DFT results

1. Pb6TeS2Se3 (space group Cm, no. 8): PET-OMAD-S (machine-learned potential) energy of formation -0.46 eV/atom
2. Hf2ZrS4Se2 (space group C2/m), sheet, 1 layer: PBE+D3(BJ) energy of formation -1.48 eV/atom
3. ScGa (space group Pm-3m, no. 221): PET-MAD-S 1.6 (machine-learned potential) energy of formation -0.62 eV/atom
4. SrN2 (space group I4/mmm): GGA-PBEsol (remark: doubtful: it includes the strain energy of another functional's geometry) energy of formation -0.60 eV/atom